| compound | space group | functional | aggregate shear-wave velocity VS [km s⁻¹] | ΘD (elastic) [K] |
|---|---|---|---|---|
| NbMoWPt2Si6 | Cm | PET-OMAD-S (machine-learned potential) | 2.742 | 377.3 |
| IrPd₃Ca₆Sr₄ | P1 | PET-MAD-S 1.6 (machine-learned potential) | 1.766 | 185.3 |
| YKSiSe₃S | P2₁ | MACE-MPA-0 (machine-learned potential) | 1.810 | 196.8 |
| Cd₂ZnPd₃Y₃ | Amm2 | PET-MAD-S 1.6 (machine-learned potential) | 1.887 | 229.0 |
| Co₅Ir₂ | R-3m | DFT (PBEsol) | 3.208 | 467.1 |
| Zn₃Cd₃Te₃SSe₂ | Cm | PET-OMat-S (machine-learned potential) | 1.872 | 203.2 |
| Cu₃CoMo₄Nb₄Ti₄ | P-43m | MACE-MPA-0 (machine-learned potential) | 2.589 | 348.7 |
| Ni4CuRhAl8 | Cmmm | PET-OMat-S (machine-learned potential) | 2.338 | 326.9 |